Simulation summary

Calculations on Te on Si's site in diamond cubic Si [Fd-3m] (in its lowest form at each charge) with DFT-HSE06 yield an isotropic principal value of the elastic dipole (positive if it expands the crystal) (charge +1, Fermi level at the valence band top) of 7.5 eV.